DFT results

When vacancy-mediated Nb diffusion in tetragonal Si2W [I4/mmm] (substitutional on the W site, paired with V_W) is calculated with r2SCAN (remark: a structure wasn't relaxed in its final electronic state), the q_Bader(Nb) at the transition state is 0.77 e, the local magnetic moment on Nb in the transition state is 0 μB, the relaxation volume ΔV_rel at the transition state is 11.3 Å3, the shortest Nb–Si separation in the transition-state geometry is 2.50 Å and the shortest Nb–W separation in the transition-state geometry is 3.20 Å.
When a Nb interstitial defect (Nb(i)) in cubic CoSi2 [Fm-3m] is calculated with r2SCAN, the net Bader charge of niobium is 1.01 e, the Nb site moment, m(Nb) is 0 μB, the defect relaxation volume is 17.4 Å3, the nearest Nb–Si separation is 2.51 Å and the nearest Nb–Co separation is 2.64 Å.
We ran r2SCAN on an extra Nb atom in amorphous Ta4N (relaxed from the largest voids, mean over sites) (remark: a learned potential made the glass) and found that its Bader charge of Nb at its equilibrium site is 0.41 e, its V_B(Nb), relaxed site is 16.1 Å3, its Nb magmom, relaxed site is 0 μB and its nearest-neighbor distance of Nb in the relaxed structure is 2.31 Å.
When Nb migration by the interstitial mechanism in Ti2CN [I41/amd] (an ordered alloy) is calculated with r2SCAN, the Bader charge of Nb in the lowest-energy configuration is 1.89 e, the Nb magnetic moment in the lowest-energy configuration is 0 μB, the relaxation volume in the lowest-energy state is 25.0 Å3, the d_min(Nb-C) in the lowest-energy configuration is 2.13 Å and the d_min(Nb-N) in the lowest-energy configuration is 2.16 Å.